ZnSnSb2 (zinc tin antimonide), thin film exposing the (110) face, thickness of about 9 Å, with substitution of the outermost Sb by P by PBE+D3 → ionization potential (IP) 4.87 eV
Sc3AlN4 (C2/m), (010) surface, 6.2 Å film by DFT-r2SCAN → ionization potential (IP) 3.60 eV
NaC (disodium acetylide) (I4_1/acd, #142), (110) slab, 4.8 Å thick film by HSE06@PBE → ionization potential (IP) 5.57 eV
OI-hafnium(IV) oxide(001) surface, 15.1 Å thick film by vdW-DF-C09 → ionization potential (IP) 7.18 eV
Ga4PAs3(010) surface (Cm, #8), 8.0 Å thick film by HSE06@PBE → ionization potential (IP) 5.43 eV
monoclinic caustic soda(010) surface, 8.4 Å thick film by DFT-PBE → ionization potential (IP) 4.09 eV
ZrPtSe2Te2 (Pm), sheet, 1 layer by PBE+D3(BJ) (remark: doubtful) → ionization potential (IP) 4.76 eV
ScAlN2(11-20) surface (P3m1, #156), 6.7 Å thick film by DFT-PBEsol → ionization potential (IP) 4.43 eV